First-principles data

Within PBEsol on HSE06 geometries, Rh incorporated on the Al sublattice in sapphire (Al2O3) (charge -1, spin 1/2, about C1 symmetry, nucleus: O with 4 Al at 1.81 to 2.01 Å, 4.27 Å from the atom with the most spin) is found to have an isotropic ¹⁷O HFCC of -6.01 MHz, an axial component of the ¹⁷O hyperfine tensor, (A∥ − A_iso)/2 of -0.82 MHz and an atomic spin population (Voronoi partitioning) of 0.005 electrons. Lu incorporated on the Hf sublattice neighboring Ta incorporated on the Hf sublattice in m-HfO2 (charge -1, spin 1/2, about C1 symmetry, nucleus: O with 1 Hf at 2.00 Å, 1 Ta at 2.02 Å and 1 Lu at 2.25 Å, 2.02 Å from the atom with the most spin) was studied in DFT-HSE06, where its isotropic ¹⁷O HFCC equals 4.71 MHz, its axial component of the ¹⁷O hyperfine tensor, (A∥ − A_iso)/2 equals -3.80 MHz, its oxygen-17 quadrupole coupling constant (QCC) equals -1.89 MHz, its EFG asymmetry parameter η equals 0.71, its atomic spin population (Voronoi partitioning) equals 0.039 electrons and its l = 0 projected spin population in the atom's PAW sphere equals -0.001 electrons. Within r2SCAN on HSE06 geometries, Sc incorporated on the Zr sublattice neighboring H in an interstitial position in monoclinic ZrO2 (charge +1, spin 1/2, about C1 symmetry, nucleus: O with 3 Zr at 2.02 to 2.24 Å, 2.77 Å from the atom with the most spin) (remark: a lower, rearranged state exists; in a test radical the isotropic part was over 25% off the all-electron value) is found to have an isotropic ¹⁷O HFCC of -11.4 MHz and an axial component of the ¹⁷O hyperfine tensor, (A∥ − A_iso)/2 of -10.7 MHz. Al on Hf's site next to W on Hf's site in HfZrO4 (Pc) (polar orthorhombic phase, Hf and Zr in alternate (001) planes, charge 0, spin 1/2, about C1 symmetry, nucleus: O with 1 Al at 2.07 Å, 2 Zr at 2.16 to 2.35 Å and 1 W at 2.23 Å, 2.23 Å from the atom with the most spin) was studied in DFT-HSE06, where its isotropic ¹⁷O HFCC equals -1.65 MHz, its axial component of the ¹⁷O hyperfine tensor, (A∥ − A_iso)/2 equals -4.17 MHz, its oxygen-17 quadrupole coupling constant (QCC) equals -1.40 MHz, its EFG asymmetry parameter η equals 0.63, its atomic spin population (Voronoi partitioning) equals 0.029 electrons and its p-projected spin magnetization within the atom's PAW sphere equals 0.012 electrons.